WC predicts that W3VSi2C6 (space group No. 156) has a density of states within about 0.4 eV of the Fermi energy of 0.506 states/eV per atom. optB86b-vdW predicts that the potassium lead bismuth antimonide K4Pb2Bi3Sb (space group No. 8) has a density of states within about 0.4 eV of the Fermi energy of 0.559 states/eV per atom. r2SCAN predicts that Eu3Zn2Ga intermetallic (space group No. 123) has a density of states within about 0.4 eV of the Fermi energy of 2.135 states/eV per atom, a near-EF spin polarization of 72.83 %, a highest Γ-point phonon frequency of the simulation cell of 125.0 cm⁻¹ and a largest local spin magnetic moment μ_spin of 6.913 μB. rev-vdW-DF2 predicts that VSn intermetallic (space group No. 65) has a density of states within about 0.4 eV of the Fermi energy of 0.804 states/eV per atom. HSE06 gives SrAgIn intermetallic (space group No. 44) a density of states within about 0.4 eV of the Fermi energy of 0.452 states/eV per atom. PBEsol gives V10CuAg intermetallic (space group No. 12) a density of states within about 0.4 eV of the Fermi energy of 1.095 states/eV per atom, a Voigt–Reuss–Hill shear modulus of 66.99 GPa, a polycrystalline Young's modulus (Hill) of 179.6 GPa, a highest Γ-point phonon frequency of the simulation cell of 300.5 cm⁻¹, a Voigt-Reuss-Hill Poisson ratio ν_VRH of 0.341 and a polycrystalline longitudinal elastic wave velocity vl of 6.218 km s⁻¹. SG4 gives NbTi5C6 (space group P-3m1) a density of states within about 0.4 eV of the Fermi energy of 0.220 states/eV per atom. LDA predicts that Hf3Nb5Ru4 intermetallic (space group No. 139) (+2% [001] uniaxial strain, lateral dimensions fixed) has a density of states within about 0.4 eV of the Fermi energy of 0.844 states/eV per atom. TM gives Sc9Hf2Zr intermetallic (space group No. 71) a density of states within about 0.4 eV of the Fermi energy of 1.576 states/eV per atom. OFR2 predicts that MgYAu2 intermetallic (space group No. 123) has a density of states within about 0.4 eV of the Fermi energy of 0.484 states/eV per atom. AM05 predicts that SrAg2AlGe (space group C2) has a density of states within about 0.4 eV of the Fermi energy of 0.377 states/eV per atom. r2SCAN gives Cd3HgSb4As4 (space group No. 160) (+4.5% (0001) biaxial strain, out-of-plane dimension fixed) a density of states within about 0.4 eV of the Fermi energy of 0.346 states/eV per atom and a mean in-plane normal stress in the tension-positive convention of 2.753 GPa. TM gives Sb4Si3GeS4 (space group No. 121) a density of states within about 0.4 eV of the Fermi energy of 0.448 states/eV per atom. rVV10 gives the magnesium molybdenum selenide MgMoSe4 (space group No. 15) a density of states within about 0.4 eV of the Fermi energy of 0.410 states/eV per atom and a highest Γ-point phonon frequency of the simulation cell of 309.0 cm⁻¹. r2SCAN+D3(BJ)-ATM+SOC predicts that In4NSb3 (space group No. 25) has a density of states within about 0.4 eV of the Fermi energy of 0.135 states/eV per atom. PBEsol gives Sr2Au4ZnAgAl4 (space group No. 12) (at p = 0.5 GPa) a density of states within about 0.4 eV of the Fermi energy of 0.340 states/eV per atom. OFR2 gives V3Ti intermetallic (space group No. 65) a density of states within about 0.4 eV of the Fermi energy of 1.627 states/eV per atom. SOGGA11 gives V3Zn6Al2Ga (space group C2/m) (-1.5% biaxial strain in the (001) plane) a density of states within about 0.4 eV of the Fermi energy of 0.445 states/eV per atom, an E_strain of 5.177 meV/atom and a mean in-plane normal stress in the tension-positive convention of -3.614 GPa. PBEsol+SOC gives Ir8CoRu (space group P4/m) a density of states within about 0.4 eV of the Fermi energy of 1.056 states/eV per atom. r2SCAN gives ZrVCo intermetallic (space group No. 74) a density of states within about 0.4 eV of the Fermi energy of 0.988 states/eV per atom and a highest Γ-point phonon frequency of the simulation cell of 302.1 cm⁻¹. LDA gives Hf3Ag2AuZn6 (space group Immm) a density of states within about 0.4 eV of the Fermi energy of 0.420 states/eV per atom. r2SCAN gives the vanadium rhenium copper arsenide V4ReCu3As4 (space group No. 107) a density of states within about 0.4 eV of the Fermi energy of 0.504 states/eV per atom and a highest Γ-point phonon frequency of the simulation cell of 324.7 cm⁻¹. LAK gives the yttrium cobalt germanide YCo2Ge2 (space group No. 69) a density of states within about 0.4 eV of the Fermi energy of 0.495 states/eV per atom. TM predicts that TiNbGe2As2 (space group No. 99) has a density of states within about 0.4 eV of the Fermi energy of 0.297 states/eV per atom.